Crystal	Space group	Case	Functional	Remark	Result
surface reaction Hf(NH₃)Br₃(ads) → Hf(HBr)(NH₂)Br₂(ads) on HfN(100) with Hf/N termination	-	-	rev-vdW-DF2	this method missed its lab check	forward barrier E_a,fwd, referenced to the adsorbed reactant 1.67 eV
amorphous In-Zn oxide (In:Zn = 1:1)	-	O atom (bonded to 2 In and 2 Zn at 1.97 to 2.32 Å), defect-free, quenched sample 5	LAK on r2SCAN geometries	such values missed their lab check; a learned potential made the glass	C_Q(¹⁷O) 2.61 MHz
reaction Ir(MeCp)(chd)* → Ir(chd)* + (MeCp)* on Ir(211) precovered with 1.6 (MeCp) per nm²	-	1.82 nm² cell, chd: 1,3-cyclohexadiene	harmonic transition-state theory on rev-vdW-DF2	this method missed its lab check on clean surfaces' barriers; may be too fast, as any rise to the separated fragments isn't counted	base-10 logarithm of the reaction probability per incident gas molecule at 300 °C, if not blocked by the layer 0.0
titanium silicide Ti₅Si₃	P6₃/mcm	F bound to the Si vacancy	PBEsol on rescaled r2SCAN geometries	not checked against measurements	log₁₀ c_v for 50% F trapping at 100 °C (c_v in vacancies per host atom) -3.7; log₁₀ c_v for 50% F trapping at 400 °C (c_v in vacancies per host atom) -2.5; log₁₀ c_v for 50% F trapping at 800 °C (c_v in vacancies per host atom) -2.0
(101) surface of α-cristobalite SiO₂ with 4.9 Q³ silanols per nm²	-	reaction Mg-O-H* + GaMe3 → Mg-O-GaMe2* + CH4 (next cycle's ligand exchange; following O-H* + MgCp2 → O-Mg(C5H5)* + CpH and then O-Mg(C5H5)* + H2O → O-Mg(OH)* + CpH; the grafted Mg is bonded to two O and one OH of the surface), 1.63 nm² cell	RPBE//r2SCAN+rVV10	r2SCAN+rVV10 missed its lab check on barriers; a higher saddle may lie on the way; the starting surface has a lower form	E_act (adsorbed reactants → TS) 1.33 eV; ΔE_TS (vs. separated reactants) 0.90 eV; reverse activation energy relative to the adsorbed products 1.48 eV
amorphous Al2O3 with 7.2 OH per nm²	-	W atom (in F5W; bonded to 5 F, and to O of the surface) of the adsorbed product of the step O-H* + WF6 → O-WF5* + HF, coverage 0.90 per nm²	HSE06 ΔSCF on r2SCAN+rVV10 geometries	not checked against measurements; one small patch, and a learned potential made the glass; the surface is metastable, as it has a lower form; the product may have lower forms; less sure, as electrons probably drifted into a level that the hole pulls down; less sure for a transition metal in a compound	XPS chemical shift of W 4f7/2 vs. W bonded to 6 F in WF₆(g) -3.23 eV
initially bare Ru(0001), then modified (added F: 4.0 per nm²)	-	recoil ejection of F from the surface, kick along the outward normal to the F atom, which has 3 F-Ru bonds to the surface and lies 0.01 Å below the highest atom, 0.76 nm² cell at 0 K	r2SCAN molecular dynamics	not checked against measurements	estimated outward kinetic energy of the ejected F atom after a recoil of 6.102 eV 1.92 eV
amorphous Ga-Zn oxide (Ga:Zn = 2:1)	-	O atom (bonded to 3 Ga; 2.68 Å from the defect) at interstitial H (charge -1; as a hydroxyl; nearest metals Ga at 2.5 Å, Zn at 2.5 Å, Ga at 2.5 Å, Ga at 2.7 Å and Ga at 2.8 Å)	LAK on r2SCAN geometries	such values missed their lab check; a learned potential made the glass; metals trap two of the electrons	C_Q(¹⁷O) 5.51 MHz